Calculated properties

We ran r²SCAN+rVV10 on Er2CoGe6 [Cmce] and found that its K_0 is 106 GPa.
We ran r²SCAN on Ag1 Ni6 Y12 [Im-3] and found that its K_0 is 55 GPa.
We ran r²SCAN+rVV10 on U(C2O4)2·2H2O [C2/c] and found that its K_0 is 39 GPa.
When Ge4 Na1 Ni6 [R-3m] is calculated with r²SCAN, the K_0 is 152 GPa.
When Li8 O24 Ta7 W1 [P1] is calculated with r²SCAN, the K_0 is 85 GPa.
When double perovskite Sr2LuBiO6 is calculated with r²SCAN, the K_0 is 135 GPa.
We ran r²SCAN on Fe3 Mn1 Si8 [P4/mmm] and found that its K_0 is 191 GPa.
When Ba3 In1 Zn1 [Cmcm] is calculated with r²SCAN+rVV10, the K_0 is 17 GPa.
When Ga3 Th2 Zn1 [Fmmm] is calculated with r²SCAN, the K_0 is 99 GPa.
When Ge2 O7 Sr3 [P-1] is calculated with r²SCAN+rVV10, the K_0 is 44 GPa.
We ran r²SCAN on Pt7 Rh16 Ru1 [Cm] and found that its K_0 is 283 GPa.
When Ge24 Sc4 V23 Zr1 [C2] is calculated with r²SCAN, the K_0 is 141 GPa.
When Mn3 Nb1 Pd12 [P4/mmm] is calculated with r²SCAN, the K_0 is 172 GPa.
We ran r²SCAN on Ge3 Nb1 Ta4 [I4/mcm] and found that its K_0 is 206 GPa.
We ran r²SCAN+rVV10 on InSiAs [Imm2] and found that its K_0 is 68 GPa.
When Ba2 O4 V1 [I4/mmm] is calculated with r²SCAN+U, the K_0 is 101 GPa.
When Ca1 Cu3 O12 Sn4 [Im-3] is calculated with r²SCAN+U, the K_0 is 202 GPa.
We ran r²SCAN on B1 Mg8 Pt4 [Fd-3m] and found that its K_0 is 93 GPa.
When AlTa2O6 [P42/mnm] is calculated with r²SCAN+rVV10, the K_0 is 263 GPa.
When Ga1 Zn1 Zr6 [P4/mmm] is calculated with r²SCAN, the K_0 is 100 GPa.
We ran GGA-PBEsol on FeBe12 [I4/mmm] and found that its K_0 is 135 GPa.
We ran r²SCAN on Sr2Rh3 [Cmce] and found that its K_0 is 77 GPa.
When B8 Ga1 Ni9 [Cmcm] is calculated with r²SCAN, the K_0 is 251 GPa.
When ordered Ga0.75Al0.25N [Pm] is calculated with r²SCAN+rVV10, the K_0 is 204 GPa.